DFT results

PBEsol on r2SCAN+rVV10 geometries predicts that a slab model of the orthorhombic Pca21 Hf0.5Zr0.5O2 (001) surface (free-standing, 8 cation layers) (polar c axis, alternating Hf/Zr planes, (1×2) surface cell, 1 O²⁻ added to the positive face and as many removed from the negative face per 53 Å²) (remark: not checked against measurements) has a surface energy (mean of both faces) of 1.86 J/m^2, an energy difference E − E_m (m: bulk monoclinic P21/c phase) of 439.5 meV per cation, a relative energy of the parent bulk polymorph, referenced to bulk monoclinic P21/c of 55.8 meV per cation and a difference in vacuum energy level, positively poled face minus negatively poled face of -0.41 eV.